{"formula": "H at an interstitial site near the interface between (001)-oriented bixbyite In2O3 and an amorphous Al2O3 overlayer", "case": "7.3 Å into the bixbyite In2O3 from interface 1, bonded to 1 O at charge +1, bonded to 2 In at charge -1", "xc": "HSE06 hybrid DFT", "remark": "one site in one model", "net spin magnetic moment in charge state 0 [Bohr magnetons]": 1, "IAO charge of the H atom, charge state 0 [e]": 0.06, "maximum on-site spin moment from Hirshfeld partitioning, on H, charge state 0 [Bohr magnetons]": 0.45}
{"formula": "free-standing hexagonal BN monolayer with one B atom replaced by In", "xc": "HSE06 hybrid DFT", "remark": "such sites, shapes and spins missed their lab check", "net magnetic moment from spin at q = -2 [Bohr magnetons]": 0.0, "d_NN(In–N), q = -2 [Å]": 2.23, "Bader charge of the In atom in charge state -2 [e]": 0.51}